the gas-phase reaction ZnMeBr → ZnMe + Br by r2SCAN-D4//PBE0-D3(BJ) → bond dissociation enthalpy (BDE) at 298 K 400.1 kJ/mol